[LDA] ordered ZnS₀.₅Se₀.₅ [P4̄m2]: volume per atom = 19.9 Å³ per atom